First-principles data

ZrCp(NMe2)3 adsorbed on hydroxylated bixbyite In2O3(111), with 3.4 bridging OH per nm², molecularly adsorbed at 0.56 per nm²
functional: r2SCAN+rVV10
remark: a bond of the surface opens
length of the shortest adsorbate-to-surface N-In bond: 2.51 Å
length of the shortest adsorbate-to-surface Zr-O bond: 2.13 Å
largest-magnitude change in Zr-N bond length on adsorption (signed): 0.242 Å
largest-magnitude change in Zr-C bond length on adsorption (signed): -0.055 Å
largest-magnitude change in C-N bond length on adsorption (signed): 0.039 Å